[r2SCAN] ZnCaSrN2 [No. 107]: CBM effective mass = 0.99 m_0
[r2SCAN+rVV10] PtICl3 [No. 12]: CBM effective mass = 0.60 m_0
[r2SCAN] AgNa2F4 [No. 14]: CBM effective mass = 28.00 m_0
[r2SCAN+rVV10] C24H18N6 [No. 2]: CBM effective mass = 0.90 m_0
[r2SCAN+rVV10] KIBr [No. 12]: CBM effective mass = 1.10 m_0
[r2SCAN+rVV10] Ag2NaKI4 [No. 23]: CBM effective mass = 0.59 m_0
[r2SCAN+U] CsNiPO4·6H2O [No. 216]: CBM effective mass = 6.60 m_0
[r2SCAN+rVV10] HoDyCBr2 [No. 156]: CBM effective mass = 0.48 m_0
[r2SCAN] PuTl3Rb2O6 [No. 12]: CBM effective mass = 3.20 m_0
[r2SCAN+U] EuNi2V2O8 [R-3]: CBM effective mass = 6.20 m_0
[r2SCAN+rVV10] HgRbSbCl6 [No. 149]: CBM effective mass = 1.10 m_0
[r2SCAN] LaAuN [I4/mmm]: CBM effective mass = 0.54 m_0